Simulation summary

formula & space group & system & functional & remark & result \\
\hline
S$_3$SeTi$_2$ & - & 2D form, uniaxial strain of -1% parallel to the shortest primitive vector & DFT (PBE) & - & energy relative to the unstrained cell 0.868 meV/atom; uniaxial stress, positive in tension -0.758 N/m \\
Fe4Co & R-3m & - & DFT (PBE) & - & lattice constant a 4.027 Å; lattice constant c 12.34 Å; density 8.115 g/cm³; mean distance to the nearest neighbour 2.454 Å \\
hexagonal B$_2$NP & P$\bar{6}$m2, hexagonal & - & SevenNet-l3i5+D3(BJ) (machine-learned potential) & doubtful: it relaxed to a cell whose proportions differ from the given one's by over 8% & shear modulus (Hill average) 25.47 GPa; Young's modulus (Hill average) 69.92 GPa; elastic constant C11 339.8 GPa; elastic constant C12 265.6 GPa; elastic constant C13 -7.49 GPa; elastic constant C33 55.93 GPa \\
cubic Cl$_3$NaTl & Fm$\bar{3}$m, cubic & - & r2SCAN meta-GGA & - & volume 33.6 Å³ per atom \\
alpha-cristobalite silicon dioxide & - & - & MACE-MPA-0 (machine-learned potential) & - & energy relative to the P213 structure -3.28 meV/atom \\
orthorhombic AgCu$_2$Sn & Amm2, orthorhombic & - & MS2 & - & density of states within about 0.2 eV of the Fermi level 0.255 states/eV per atom \\
rhombohedral GaN$_5$Sc$_2$Y$_2$ & R3m, rhombohedral & - & SevenNet-l3i5 (machine-learned potential) & - & elastic constant C44 92.53 GPa; Poisson's ratio (Hill average) 0.289; longitudinal speed of sound in a polycrystal 7.529 km/s; transverse speed of sound in a polycrystal 4.101 km/s; elastic Debye temperature 586.7 K \\
monoclinic Cr$_5$Li$_7$O$_{12}$ & C2/m, monoclinic & - & r2SCAN meta-GGA & - & net moment 0.54 μB per atom \\
orthorhombic CrCsF$_6$Mn & Imma, orthorhombic & - & PBE+U & - & energy of formation -3.10 eV per atom \\
RbCaF3 & Pm-3m & - & DFT (PBEsol) & without LO-TO splitting & top optical phonon 408 cm⁻¹ \\
tetragonal Ag$_2$Al$_5$Mn$_3$ & P4/mmm, tetragonal & - & MACE-MPA-0 (machine-learned potential) & - & energy of formation -0.19 eV per atom \\
orthorhombic MgO$_5$TiZr & Amm2, orthorhombic & strained +3% in shear between [100] and [010] & r2SCAN meta-GGA & - & hole mass (harmonic mean over directions) 3.193 m_e; energy relative to the unstrained cell 2.904 meV/atom; shear stress 2.491 GPa \\
ferroelectric LN & R3c, rhombohedral & biaxially strained by -3% in the (0001) plane & DFT-LDA & - & lowest optical phonon at the zone centre (negative if imaginary) 165.4 cm⁻¹ \\
monoclinic AlO$_6$Y$_3$ & Cm, monoclinic & - & r2SCAN+D3(BJ)-ATM & - & mean electron mass 0.52 electron masses \\
rhombohedral O$_8$SiSn$_3$ & R$\bar{3}$, rhombohedral & biaxially strained by +1% in the (0001) plane & HSE06@PBE & - & calculated band gap 2.77 eV \\
tetragonal SeTe$_2$Zn$_3$ & I$\bar{4}$m2, tetragonal & uniaxial [001] strain of +2.4%, laterally clamped & DFT-LDA & - & calculated band gap 0.78 eV \\